| crystal | space group | case | theory | remark | result |
|---|---|---|---|---|---|
| rhombohedral Co₂BaP₂O₈ | R3̄ | - | GAM | - | computed energy gap between occupied and unoccupied states 0.000 eV |
| Rb2LaNb2O7Cl | P4/mmm | N substituting for O (6-fold site), 7.14% N | HSE06 hybrid DFT | doubtful: the cell's symmetry or starting geometry may have kept it from a lower structure | computed energy gap between occupied and unoccupied states 0.000 eV |
| trirutile-type Bi₂MgO₆ | - | substitutional Pb on the Bi site, doped with 25% lead | MS0 | - | computed energy gap between occupied and unoccupied states 0.000 eV |
| PbCdSn2Se4 | Pm | neutral Sn vacancy (site 1 of 2), 32-atom cell | DFT-LDA | - | computed energy gap between occupied and unoccupied states 0.000 eV |
| Rb2Cd5As4 | Cmcm | - | r2SCAN meta-GGA | - | computed energy gap between occupied and unoccupied states 0.157 eV |
| trigonal Al₅GaN₄P₂ | P3m1 | neutral N vacancy (site 1 of 4), 36-atom host supercell | DFT (PBEsol) | - | computed energy gap between occupied and unoccupied states 0.000 eV |
| YPd3Se4 | Pm-3n | - | HSE06 hybrid DFT | - | computed energy gap between occupied and unoccupied states 0.000 eV |
| monoclinic Cd₆SSe₃Te₂ | Pm | neutral Se antisite on the Te site (site 1 of 2), 24-atom host supercell | DFT-LDA | - | computed energy gap between occupied and unoccupied states 0.048 eV |
| tetragonal titanium disulfide | I4₁/amd | substitutional Fe on the Ti site, 1 in every 8 substituted | HSE12s | - | computed energy gap between occupied and unoccupied states 0.000 eV; net spin magnetisation per cell 2.018 μ_B; highest spin moment of any atom 2.899 μ_B |
| monoclinic Ga₄InAgTe₈ | C2 | - | WC | - | computed energy gap between occupied and unoccupied states 0.188 eV |
| NaTl3Br4 | Cmmm | Te substituting for Br (next to 2 Na and 4 Tl), 12.5% Te | DSH | - | computed energy gap between occupied and unoccupied states 0.000 eV |
| BaAgBi | P63/mmc | Cs substituting for Ba, 1 in 8 | GAM | - | computed energy gap between occupied and unoccupied states 0.000 eV |
| Sr2RuAlO6 | Fm-3m | neutral Sr vacancy, 40-atom cell | N12 | not the ground state; doubtful: the moment doesn't fit the electron count, so bands are partly filled on this k-mesh | computed energy gap between occupied and unoccupied states 0.000 eV |
| In4Ga2As5Sb | P1 | neutral Ga vacancy (site 2 of 2), 24-atom cell | HSE06 hybrid DFT | - | computed energy gap between occupied and unoccupied states 0.000 eV |
| In3Ga5P2Sb6 | Pmm2 | - | GAM | - | computed energy gap between occupied and unoccupied states 0.029 eV |
| monoclinic SnPbSSe | Cm | substitutional P on the S site (site 1 of 2), 1 in every 9 substituted | DFT (PBEsol) | - | computed energy gap between occupied and unoccupied states 0.000 eV; computed largest gap near EF 0.289 eV |